DFT results

hydroxylated monoclinic HfO$_2$ ($\bar{1}$11) facet with 2.3 terminal OH and 2.3 μ-OH groups per nm², Hf atom (in C6H15HfN2; bonded to 2 N and C, and to 2 O of the surface) of the adsorbed product of the step O-Hf(NEtMe)3* → O-Hf(NEtMe)(NMeCHMe)* + HNEtMe (earlier: Hf(NEtMe)4 binds at O-H and loses NEtMe as HNEtMe), coverage 0.76 per nm²
functional: r2SCAN ΔSCF on r2SCAN+rVV10 geometries
remark: its lab check passed, but had no case like this; the product may have lower forms; less sure for a transition metal in a compound
Hf 4f7/2 BE shift from the substrate signal: -0.89 eV
ΔBE_initial(Hf 4f7/2) vs. substrate peak: -0.84 eV
screening component of the substrate-referenced hafnium 4f7/2 binding-energy shift: -0.05 eV